Simulation summary

Crystal & System & Method & Remark & Energy of the transition state less that on the clean surface, both relative to the gas [eV] \\
\hline
the reaction Rh(MeCp)* → Rh(cyclo[C(CH2)CHCHCHCH])* + H* on Rh(211) precovered with 5.6 O per nm² & 1.07 nm² cell & optB88-vdW//rev-vdW-DF2 & the same calculation in rev-vdW-DF2 missed its lab check on clean surfaces' barriers; the search may have missed a lower arrangement of the layer; it binds differently on the clean surface & 0.79 \\
the reaction HCHO* → HCO* + H* on Ru(0001) precovered with 1.3 PhEt per nm² & 1.59 nm² cell, PhEt: ethylbenzene & r2SCAN+rVV10//rev-vdW-DF2 & the same calculation in rev-vdW-DF2 missed its lab check on clean surfaces' barriers; the clean surface's cell may differ in width & -0.04 \\
the reaction HCOOH* → CHOH* + O* on Ir(111) precovered with 7.8 Cl per nm² & 1.03 nm² cell & rev-vdW-DF2 & this method missed its lab check on clean surfaces' barriers; the layer rearranges into a higher form than its reference, and a lower one may exist; the search may have missed a lower arrangement of the layer; it binds differently on the clean surface & 1.15 \\
the reaction HCOOH* → COOH* + H* on Mo(321) precovered with 3.0 (CH3)3CN per nm² & 1.67 nm² cell & rev-vdW-DF2 & this method missed its lab check on clean surfaces' barriers; the layer has a lower arrangement that the search missed; counts from the reactant's rearranged layer; the search may have missed a lower arrangement of the layer; the clean surface's cell may differ in width & 0.20 \\
decomposition of Si2Cl6* to SiCl2SiCl3* + Cl* on Co/Si-terminated CoSi(100) preloaded with 1.9 (Cp)/nm² & 1.56 nm² cell & RPBE//rev-vdW-DF2 & the clean surface's value is doubtful; the clean surface's cell may differ in width & -0.05 \\
reaction Co(acac)2* → Co(CH3C(O)CHC(CH2)O)(acac)* + H* on Si-terminated CoSi2(111) precovered with 4.0 CH3 per nm² & 1.49 nm² cell, acac: acetylacetonate & RPBE//rev-vdW-DF2 & the surface itself rearranges; it binds differently on the clean surface & 0.87 \\